DFT results

HSE06 hybrid DFT gives Ti2CSi MAX phase (+0.5% biaxial strain in the (0001) plane) (remark: doubtful) a near-Fermi-level density of states (DOS, window half-width ≈ 0.2 eV) of 0.281 states/eV per atom.
SevenNet-0 (machine-learned potential) gives orthorhombic NbTaAl2 (space group Cmmm, orthorhombic) a Hill-averaged shear modulus GH of 35.54 GPa, a polycrystalline Young's modulus (Hill) of 100.3 GPa, a ν (Hill average) of 0.412, a polycrystalline P-wave velocity of 5.388 km s⁻¹, an isotropic aggregate VS of 2.089 km s⁻¹ and a Debye temperature from elastic wave velocities of 275.8 K.
mBEEF predicts that PdRu7Si4 (space group I-42m) (on the lattice of PdPt7Si4) has a near-Fermi-level density of states (DOS, window half-width ≈ 0.4 eV) of 1.117 states/eV per atom.
r2SCAN meta-GGA gives tetragonal Ba4Hg (space group I4/m, tetragonal) (on the lattice of Ba4Zn) (remark: without LO-TO splitting) a highest-frequency Γ mode without LO–TO splitting of 84 1/cm.
HSE12s+SOC gives rhombohedral BaPtZnIn (space group R3m, rhombohedral) (+1.5% uniaxial strain along [0001], other dimensions held) a near-Fermi-level density of states (DOS, window half-width ≈ 0.2 eV) of 0.456 states/eV per atom and an average electron speed at the Fermi level of 5.172 10⁵ m/s.
PBEsol+SOC gives YCO (space group C2/m) (on the lattice of LaCO) a calculated direct band gap of 3.678 eV.
HSE06 hybrid DFT predicts that trigonal Ba3SrTa2S9 (space group P-3m1, trigonal) has a calculated VBM–CBM gap of 1.4 eV.
DFT (PBEsol) predicts that Hf2NiGa (space group P4/mmm) has a ρ(300 K) of 46 μΩ cm.
HSE06 hybrid DFT gives tetragonal B2AsN (space group P-4m2, tetragonal) (+1.5% biaxial strain in the (001) plane, other dimensions held) (remark: without LO-TO splitting) a highest-frequency Γ mode without LO–TO splitting of 866 1/cm.
GFN1-xTB (tight binding) gives fcc platinum (+3% uniaxial strain along [001], other dimensions held) an E_strain of 10.24 meV atom⁻¹ and a tension-positive uniaxial stress of 5.677 GPa.
HSE06 hybrid DFT gives tetragonal NiAu3 (space group P4/mmm, tetragonal) (-4.5% biaxial strain in the (001) plane, other dimensions held) a near-Fermi-level density of states (DOS, window half-width ≈ 0.2 eV) of 0.302 states/eV per atom, an average electron speed at the Fermi level of 8.355 10⁵ m/s, an E_strain of 75.97 meV atom⁻¹ and a direction-averaged in-plane stress σip (positive for tension) of -19.53 GPa.
PBEsol+DMFT gives tetragonal La2Mn2O3S2 (space group I4/mmm, tetragonal) a maximum dynamically screened moment of a d shell in the paramagnetic state of 4.770 μ_B and an instantaneous d-shell moment (maximum over sites) of 4.794 μ_B.
HSE06 hybrid DFT predicts that monoclinic SrIn2I4 (space group C2/m, monoclinic) (at 1 GPa) has a calculated VBM–CBM gap of 2.9 eV.
r2SCAN meta-GGA gives tetragonal magnesium boronitride (space group P4/mmm, tetragonal) (at 10 GPa) a single-crystal elastic constant C44 of 11.87 GPa and a ν (Hill average) of 0.356.
PET-OMat-S (machine-learned potential) gives L21 TiCu2In an enthalpy of formation of -0.1 eV atom⁻¹.
MACE-MPA-0 (machine-learned potential) predicts that cubic CaLaPdCu (space group F-43m, cubic) has an enthalpy of formation of -0.4 eV atom⁻¹.
DFT-LDA gives tetragonal Sn4ZnTe5 (space group I4, tetragonal) (remark: doubtful: it includes the strain energy of another functional's geometry) an enthalpy of formation of -0.2 eV atom⁻¹.
r²SCAN+rVV10 predicts that orthorhombic silicon(IV) selenide has a calculated VBM–CBM gap of 2.0 eV. Experimentally, SiSe2 (phase not stated) has a band gap of 2.4 eV.
r2SCAN meta-GGA gives rhombohedral RbIF6 (space group R-3m, rhombohedral) (remark: doubtful) a me* of 4.18 m₀.
DFT (PBEsol) predicts that cubic Li2PtIn (space group F-43m, cubic) has an electron-phonon coupling constant λ of 0.393 and an electronic mean free path ℓ at 300 K of 11.21 nm.
HSE06 hybrid DFT gives rhombohedral CdMg3Se3Te (space group R3m, rhombohedral) (remark: without LO-TO splitting) a highest-frequency Γ mode without LO–TO splitting of 296 1/cm.
LAK predicts that RbLiMg3O4 (space group Cm) has an enthalpy of formation of -2.5 eV atom⁻¹.
r2SCAN meta-GGA predicts that cubic ScMnNi4 (space group F-43m, cubic) has a lowest zone-center optical phonon frequency (negative if imaginary) of 119.0 1/cm.
DFT (PBEsol) predicts that rhombohedral CsScS2 (space group R-3m, rhombohedral) has a bulk modulus B of 51 GPa.